Computed values

Compound  System  Theory  Enthalpy referenced to the body-centred cubic phase [meV/atom]
hcp Al  at a pressure of 5 GPa  SevenNet-0 (machine-learned potential)  -51.75